Task: estimate the B3LYP-D4/C-PCM result for the third transition state in the aqueous cleavage of the B-O bond of B(OH)2-OSi(OH)3 (a cluster model of borosilicate glass) by HF (2 further explicit waters, etchant at 1 mol/L, associative path; at this point: B-O breaks).
Answer: interatomic distance r(B-O) for the bond to the departing group 1.935 angstrom and absolute value of the imaginary frequency 207 cm-1

Task: estimate the B3LYP-D4/C-PCM result for the intermediate in the aqueous cleavage of the B-O bond of [B(OH)3-OSiH3]⁻ (a cluster model of borosilicate glass) by HF (3 further explicit waters, etchant at 1 mol/L, dissociative path; at this point: with the bond broken and nothing in its place).
Answer: interatomic distance r(B-O) for the bond to the departing group 4.366 angstrom

Task: estimate the B3LYP-D4/C-PCM result for the intermediate in the aqueous cleavage of the B-O bond of B(OH)2-OSi(OH)3 (a cluster model of borosilicate glass) by F⁻ (1 further explicit water, etchant at 1 mol/L, associative path; at this point: adduct).
Answer: interatomic distance r(B-O) for the bond to the departing group 1.470 angstrom, length of the new B-F bond 1.449 angstrom and ∠(new bond, bond to LG) 107 degrees

Q: What does B3LYP-D4/C-PCM give for the third transition state in the aqueous cleavage of the B-O bond of BF2-OSi(OH)3 (a cluster model of borosilicate glass) by H2F3⁻ (3 further explicit waters, etchant at 1 mol/L, associative path; at this point: B-F forms and B-O breaks)?
A: The interatomic distance r(B-O) for the bond to the departing group is 2.740 angstrom and the absolute value of the imaginary frequency is 48 cm-1.

Task: estimate the B3LYP-D4/C-PCM result for the intermediate in the aqueous cleavage of the B-O bond of B(OH)F-OSi(OH)3 (a cluster model of borosilicate glass) by OH⁻ with N(CH3)4⁺ (3 further explicit waters, etchant at 1 mol/L, its parts already together, associative path; at this point: adduct).
Answer: interatomic distance r(B-O) for the bond to the departing group 1.452 angstrom